DFT results

When intermetallic Ti₂NbNi (space group P4/mmm, #123) is calculated with mBEEF, the mean atomic volume is 15.1 Å³/atom. We ran PBEsol on lanthanum bismuth aluminum oxide (LaBiAl₂O₆) (space group Imm2, #44) (remark: doubtful: this method may have relaxed the cell to another structure than the given one) and found that its electron band mass is 0.35 m₀. We ran r²SCAN on LiHgSeI (space group R3m, #160) and found that its direction-averaged hole mass mh (harmonic mean) is 0.141 m₀. When YBi3Se4F4 (space group P3m1) is calculated with r²SCAN+D3(BJ), the formation energy is -1.84 eV/atom.